First-principles data

Within r²SCAN, LaIrAuGe2 [P4/nmm] is found to have an Im ε_inter at ħω = 0.5 eV of 48, an Im ε_inter at ħω = 0.75 eV of 35, an Im ε_inter at ħω = 1 eV of 28, an Im ε_inter at ħω = 1.25 eV of 26, an Im ε_inter at ħω = 1.5 eV of 18 and an Im ε_inter at ħω = 2 eV of 11.

KFeTc2O8 [C2/m] was studied in HSE, where its magnitude of the largest Fe magnetic moment within atomic spheres equals 3.48 μB and its magnitude of the largest Tc magnetic moment within atomic spheres equals 0.21 μB.

Within r²SCAN, V3Co5 [Cmmm] is found to have a shortest V–Co distance of 2.45 Å and a shortest Co–Co distance of 2.48 Å.

Within r²SCAN, La2InN [Cmcm] is found to have an average Bader volume of La of 23.9 Å^3, an average Bader volume of In of 34.4 Å^3 and an average Bader volume of N of 15.6 Å^3.

spinel ZnCr2Se4 was studied in r²SCAN, where its absolute difference between majority- and minority-spin VBM energies equals 0.09 eV and its opposite-spin conduction band edge above the CBM equals 0.24 eV.

LaAgSnTe3 [Cmcm] was studied in r2SCAN+rVV10, where its Vzz at the Ag nucleus equals 2.03 ×10²¹ V/m², its EFG asymmetry parameter η at the Ag site equals 0.17, its Vzz at the La nucleus equals -2.86 ×10²¹ V/m², its EFG asymmetry parameter η at the La site equals 0.71, its absolute value of the nuclear quadrupole coupling constant of lanthanum equals 14.2 MHz and its position of the highest-frequency peak in the lanthanum NQR spectrum equals 2.89 MHz.

Mg3Cu8Ga [R3m] was studied in r²SCAN, where its plasma frequency ωp equals 6.04 eV, its Fermi-surface rms average of vF equals 7.07 ×10⁵ m/s, its ρ0λ product equals 10.6 ×10⁻¹⁶ Ω m², its ωp,min equals 5.77 eV, its ωp,max equals 6.55 eV and its ρλ product along the best axis equals 9.12 ×10⁻¹⁶ Ω m².

FeTi6N4 [Cmcm] was studied in r²SCAN, where its Im ε_inter at ħω = 0.5 eV equals 60, its Im ε_inter at ħω = 0.75 eV equals 41, its Im ε_inter at ħω = 1 eV equals 32, its Im ε_inter at ħω = 1.25 eV equals 33, its Im ε_inter at ħω = 1.5 eV equals 27 and its Im ε_inter at ħω = 2 eV equals 20.

Within r²SCAN, Ca2RuZn2 [Immm] is found to have an Im ε_inter at ħω = 0.5 eV of 30, an Im ε_inter at ħω = 0.75 eV of 21, an Im ε_inter at ħω = 1 eV of 17, an Im ε_inter at ħω = 1.25 eV of 19, an Im ε_inter at ħω = 1.5 eV of 18 and an Im ε_inter at ħω = 2 eV of 15.

Within r2SCAN shifted to the HSE06 gap, LaZnSbO [P4/nmm] is found to have a calculated blueshift of the absorption onset from the bandgap of 1.45 eV, a direct absorption onset at α = 10 μm⁻¹ of 2.70 eV, an optical absorption coefficient for vertical transitions at a wavelength of 589 nm of 2.1 per μm and a photovoltaic efficiency limit of a 0.5 μm film from direct optical transitions of 3.7 %.

Cs2Pm2US6 [C2/m] was studied in r2SCAN+rVV10, where its shortest U–S distance equals 2.73 Å, its shortest Pm–S distance equals 2.82 Å and its shortest Cs–S distance equals 3.50 Å.

Cd2Sb2O7 (cadmium pyroantimonate) [Imma] was studied in r²SCAN, where its volume per atom equals 12.4 Å³/atom.